r2SCAN+SOC predicts that In4AuAg (Amm2, #38) has a density of states within about 0.4 eV of the Fermi level of 0.331 states/eV per atom.

rev-vdW-DF2 gives Mg2NCl (P-6m2) a density of states within about 0.4 eV of the Fermi level of 0.723 states/eV per atom.

AM05 predicts that BiIn2O5 (C2/c, #15) has a density of states within about 0.4 eV of the Fermi level of 0.266 states/eV per atom.

HSE06 hybrid DFT gives Al7Ni2Nb2Ta (Cm, #8) (at 16 GPa) a density of states within about 0.4 eV of the Fermi level of 0.346 states/eV per atom.

optB86b-vdW predicts that Cr3WNb4N4 (Amm2, #38) has a density of states within about 0.4 eV of the Fermi level of 0.383 states/eV per atom.

HISS gives La4Bi3Te (P2/c) (+0.5% biaxial strain in the (100) plane) a density of states within about 0.4 eV of the Fermi level of 0.265 states/eV per atom, an energy relative to the unstrained cell of 0.468 meV/atom and a mean in-plane stress, positive in tension of 0.418 GPa.

PBEsol+SOC predicts that Sn3Np (P4/mmm, #123) has a density of states within about 0.4 eV of the Fermi level of 1.463 states/eV per atom, a largest spin moment on one atom of 3.211 μB and a largest orbital moment on one atom, in size of 2.867 μB. In the lab, Sn3Np (Pm-3m) shows an ordered moment of 0.28 μB (for Np).

SG4 predicts that AlRu4Nb2Ti (R3m, #160) (25% unlike-species pairs, R3m ordering) has a density of states within about 0.4 eV of the Fermi level of 0.596 states/eV per atom.

DFT (PBEsol) gives Fe5Co6Ga (Cmmm) a density of states within about 0.4 eV of the Fermi level of 0.767 states/eV per atom, a spin polarisation near the Fermi level of -57.56 %, a shear modulus (Hill average) of 100.4 GPa, a Young's modulus (Hill average) of 260.1 GPa, a largest spin moment on one atom of 2.778 μB and a Poisson's ratio (Hill average) of 0.296.

r2SCAN meta-GGA predicts that WNiSe4 (P2/c, #13) (-1.5% uniaxial deformation along [100]) has a density of states within about 0.4 eV of the Fermi level of 0.627 states/eV per atom, an energy relative to the unstrained cell of 1.077 meV/atom and a uniaxial stress, positive in tension of -1.150 GPa.

r2SCAN+D3(BJ) gives C4N5Se3 (P-1, #2) (under biaxial strain of +2% in the (001) plane, other dimensions fixed) (remark: doubtful: the average over energy may be far from the value at the Fermi level itself, and can even change the other way) a density of states within about 0.4 eV of the Fermi level of 0.195 states/eV per atom.

DFT (PBEsol) gives BiInSb2Te6 (C2) (Imm2 order with 42% unlike pairs) a density of states within about 0.4 eV of the Fermi level of 0.448 states/eV per atom and an energy relative to the Imm2 order with 67% unlike pairs of -2.876 meV/atom.

r2SCAN meta-GGA gives Ru2FeNb3Ti6 (Cmmm, #65) (-4.5% uniaxial deformation along [100]) a density of states within about 0.4 eV of the Fermi level of 0.774 states/eV per atom, an energy relative to the unstrained cell of 9.365 meV/atom and a uniaxial stress, positive in tension of -4.602 GPa.

DFT (PBEsol) gives PbPtSr (P213, #198) (under biaxial strain of +3% in the (001) plane, other dimensions fixed) a density of states within about 0.4 eV of the Fermi level of 0.521 states/eV per atom, an energy relative to the unstrained cell of 16.30 meV/atom and a mean in-plane stress, positive in tension of 2.800 GPa.

rev-vdW-DF2 gives Au9CuAg2 (C2/m, #12) (remark: doubtful) a density of states within about 0.4 eV of the Fermi level of 0.274 states/eV per atom.

v2-sregTM gives V2TaZrGeSi (Pm, #6) a density of states within about 0.4 eV of the Fermi level of 0.481 states/eV per atom.

DFT-LDA gives In5SbS4Te5 (P3m1) a density of states within about 0.4 eV of the Fermi level of 0.253 states/eV per atom.

DFT (PBEsol) gives PtPd2Ni4 (R3m) (spins ferromagnetic) a density of states within about 0.4 eV of the Fermi level of 1.482 states/eV per atom, a spin polarisation near the Fermi level of -58.19 % and a largest spin moment on one atom of 0.774 μB.

DFT (PBEsol) predicts that Ti4CdCaO8 (Amm2, #38) has a density of states within about 0.4 eV of the Fermi level of 0.427 states/eV per atom.

HSE06 hybrid DFT gives Al6RhIrW4 (P-3m1, #164) a density of states within about 0.4 eV of the Fermi level of 0.314 states/eV per atom.

r2SCAN meta-GGA predicts that ZrTi2SnS8 (C2/m) (+3% shear strain between [010] and [001]) has a density of states within about 0.4 eV of the Fermi level of 0.125 states/eV per atom, an energy relative to the unstrained cell of 1.236 meV/atom and a shear stress of 0.601 GPa.

DFT (PBEsol) gives Al2Pt2CoCrTi2 (Pmmm, #47) a density of states within about 0.4 eV of the Fermi level of 0.550 states/eV per atom, a spin polarisation near the Fermi level of 7.75 %, a largest spin moment on one atom of 0.767 μB and an energy relative to the P-4m2 order of 45.14 meV/atom.

HSEsol predicts that Ta3O8 (Pmma, #51) (-0.75% uniaxial deformation along [010]) has a density of states within about 0.4 eV of the Fermi level of 0.299 states/eV per atom, an energy relative to the unstrained cell of 1.258 meV/atom and a uniaxial stress, positive in tension of -4.280 GPa.

DFT (PBEsol) predicts that Cd2Sn4S3Te3 (P3m1, #156) has a density of states within about 0.4 eV of the Fermi level of 0.158 states/eV per atom.

DFT (PBEsol) gives Ti2MgO4 (Cmcm, #63) (remark: doubtful: the average over energy may be far from the value at the Fermi level itself, and can even change the other way) a density of states within about 0.4 eV of the Fermi level of 0.398 states/eV per atom.

r2SCAN+rVV10 gives Cr4Ge2CN (P-3m1, #164) (non-spin-polarized) a density of states within about 0.4 eV of the Fermi level of 0.972 states/eV per atom.

v2-sregTM gives Al10IrCu (Pmmm, #47) (+4.5% shear, axes [010] and [001]) a density of states within about 0.4 eV of the Fermi level of 0.334 states/eV per atom.

DFT (PBEsol) predicts that Chevrel-phase Mo6US8 (+3% isotropic strain within the (10-10) plane) has a density of states within about 0.4 eV of the Fermi level of 0.567 states/eV per atom, a spin polarisation near the Fermi level of 69.46 %, an energy relative to the unstrained cell of 20.28 meV/atom and a mean in-plane stress, positive in tension of 5.943 GPa.

BEEF-vdW predicts that MoW2TaSe8 (Imm2, #44) has a density of states within about 0.4 eV of the Fermi level of 0.328 states/eV per atom.

r2SCAN meta-GGA predicts that Cr3Pd7 (C2/m) (no spin) has a density of states within about 0.4 eV of the Fermi level of 1.303 states/eV per atom and an energy relative to the ferromagnetic start of 1143 meV per Cr atom.

r2SCAN+rVV10 gives WNbTaHfSi2 (Cm, #8) a density of states within about 0.4 eV of the Fermi level of 0.585 states/eV per atom.

mBEEF gives C10H6Br2AgI4N2 (P-1) a density of states within about 0.4 eV of the Fermi level of 0.113 states/eV per atom.